{"compound": "ordered P₂S₁.₅Se₁.₅", "space_group": "Cm, no. 8", "system": "(001) in-plane biaxial strain of -1.2%", "method": "PBE+D3(BJ)", "strain energy [meV per atom]": 2.024, "average in-plane stress (tensile positive) [GPa]": -1.159}
{"compound": "BaLi₄MgSi₂", "space_group": "Pmm2, no. 25", "system": "(100) in-plane biaxial strain of -2.4%", "method": "r²SCAN", "strain energy [meV per atom]": 6.540, "average in-plane stress (tensile positive) [GPa]": -1.887}
{"compound": "ordered SnS₁.₂₅Se₀.₇₅", "space_group": "Cm, no. 8", "system": "uniaxial strain ∥ [100]: +1.6%", "method": "MACE-MPA-0 (machine-learned potential)", "strain energy [meV per atom]": 1.119, "uniaxial stress (tension positive) [GPa]": 0.897}
{"compound": "ordered W₀.₂₅Mo₀.₇₅S₁.₂₅Se₀.₇₅", "space_group": "Pm, no. 6", "system": "applied [010]–[001] shear of +6.75%", "method": "PBE+D3(BJ)", "strain energy [meV per atom]": 4.903, "shear stress [GPa]": 1.080}
{"compound": "CN₄Ti₅", "space_group": "I4/m, no. 87", "system": "+1.6% biaxial strain in (001), no Poisson relaxation", "method": "GFN1-xTB (tight binding)", "strain energy [meV per atom]": 8.606, "average in-plane stress (tensile positive) [GPa]": 7.974}
{"compound": "trigonal Te", "space_group": "P3221", "system": "+0.8% biaxial strain in the (0001) plane", "method": "PET-MAD-S 1.6+D3(BJ) (machine-learned potential)", "strain energy [meV per atom]": 0.319, "average in-plane stress (tensile positive) [GPa]": 0.181}
{"compound": "C-type Lu₂O₇Si₂", "system": "+2.4% uniaxial deformation along [100], cell otherwise fixed", "method": "GGA-PBEsol", "strain energy [meV per atom]": 6.182, "uniaxial stress (tension positive) [GPa]": 6.905}
{"compound": "delta-MoN", "space_group": "P63mc", "system": "-2% biaxial strain in the (0001) plane", "method": "GGA-PBE", "strain energy [meV per atom]": 16.53, "average in-plane stress (tensile positive) [GPa]": -12.84}
{"compound": "ordered Cd₀.₂Zn₀.₈S", "space_group": "R3m, no. 160", "system": "applied [0001]–[1-100] shear of +4.5%", "method": "PET-MAD-S 1.6 (machine-learned potential)", "strain energy [meV per atom]": 2.852, "shear stress [GPa]": 1.000}
{"compound": "zinc-blende AlP", "space_group": "F-43m", "system": "-0.8% uniaxial strain along [110]", "method": "PET-OMAD-S (machine-learned potential)", "strain energy [meV per atom]": 0.527, "uniaxial stress (tension positive) [GPa]": -0.982}
{"compound": "CdO₃Sn", "space_group": "C2/m, no. 12", "system": "-3% biaxial strain in (001), no Poisson relaxation", "method": "PET-OMAD-S (machine-learned potential)", "strain energy [meV per atom]": 18.81, "average in-plane stress (tensile positive) [GPa]": -7.993}
{"compound": "AgAu₃In", "space_group": "P3m1, no. 156", "system": "+2% biaxial strain in (0001), no Poisson relaxation", "method": "PET-OMat-S (machine-learned potential)", "strain energy [meV per atom]": 9.556, "average in-plane stress (tensile positive) [GPa]": 3.461}
{"compound": "rock-salt CTi", "space_group": "Fm-3m, no. 225", "system": "uniaxial strain ∥ [001]: -1%", "method": "MACE-MPA-0 (machine-learned potential)", "strain energy [meV per atom]": 1.870, "uniaxial stress (tension positive) [GPa]": -5.987}
{"compound": "anhydrite (CaSO4)", "space_group": "Cmcm", "system": "+1.6% uniaxial strain along [100], other dimensions held", "method": "GGA-PBEsol", "strain energy [meV per atom]": 0.833, "uniaxial stress (tension positive) [GPa]": 1.847}
{"compound": "AlBi₂FeO₆", "space_group": "R3, no. 146", "system": "(0001) in-plane biaxial strain of +1%", "method": "PET-OMat-S (machine-learned potential)", "remark": "not the ground state", "strain energy [meV per atom]": 2.516, "average in-plane stress (tensile positive) [GPa]": 3.247}
{"compound": "HfO₄Si", "space_group": "F-43m, no. 216", "system": "(001) in-plane biaxial strain of -0.8%", "method": "SevenNet-l3i5 (machine-learned potential)", "strain energy [meV per atom]": 0.708, "average in-plane stress (tensile positive) [GPa]": -0.604}